orthorhombic CaYPt2Ga4 [Amm2]
functional: DFT (r2SCAN)
average interband dielectric loss factor ε″ over the 800–2500 nm band: 25

ThCoGe [Cmcm]
functional: DFT (r2SCAN)
average interband dielectric loss factor ε″ over the 800–2500 nm band: 39

monoclinic Er2CoSi2 [C2/m]
functional: DFT (r2SCAN)
average interband dielectric loss factor ε″ over the 800–2500 nm band: 28

orthorhombic BaRh2AsP [Cmcm]
functional: DFT (r2SCAN)
average interband dielectric loss factor ε″ over the 800–2500 nm band: 28

tetragonal VFeNiPt [I-4m2]
functional: DFT (r2SCAN)
average interband dielectric loss factor ε″ over the 800–2500 nm band: 39

tetragonal CaHfZn2 [P4/mmm]
functional: DFT (r2SCAN)
average interband dielectric loss factor ε″ over the 800–2500 nm band: 23

monoclinic MgRh4Ir [C2/m]
functional: DFT (r2SCAN)
average interband dielectric loss factor ε″ over the 800–2500 nm band: 93

monoclinic Sr2Ge2Si [C2/m]
functional: DFT (r2SCAN)
average interband dielectric loss factor ε″ over the 800–2500 nm band: 21

trigonal CuNb4C2S4 [P3m1]
functional: r²SCAN+rVV10
average interband dielectric loss factor ε″ over the 800–2500 nm band: 15

orthorhombic MgNiGe3 [Cmmm]
functional: DFT (r2SCAN)
average interband dielectric loss factor ε″ over the 800–2500 nm band: 33

tetragonal SrMgSn3 [I-4m2]
functional: DFT (r2SCAN)
average interband dielectric loss factor ε″ over the 800–2500 nm band: 29

orthorhombic Rh3Al5 [Cmmm]
functional: DFT (r2SCAN)
average interband dielectric loss factor ε″ over the 800–2500 nm band: 25

tetragonal Y2Pt9Cu [P4/mmm]
functional: DFT (r2SCAN)
average interband dielectric loss factor ε″ over the 800–2500 nm band: 43

Sr3Ir8B6 [Fmmm]
functional: DFT (r2SCAN)
average interband dielectric loss factor ε″ over the 800–2500 nm band: 21

tetragonal TiMoZn6 [P4/mmm]
functional: DFT (r2SCAN)
average interband dielectric loss factor ε″ over the 800–2500 nm band: 21

orthorhombic HfRh6In5 [Cmmm]
functional: DFT (r2SCAN)
average interband dielectric loss factor ε″ over the 800–2500 nm band: 24